otherwise bare GaAs(110), reaction Cl* + H* → HCl(g) (recombinative desorption) at two bonded surface atoms (Ga-Cl and As-H), 1.35 nm² cell by RPBE//r2SCAN+rVV10 (remark: not checked against measurements) -> reaction energy to the separated products 0.72 eV, reaction energy with products still adsorbed 0.82 eV, desorption energy of the gas-phase product -0.10 eV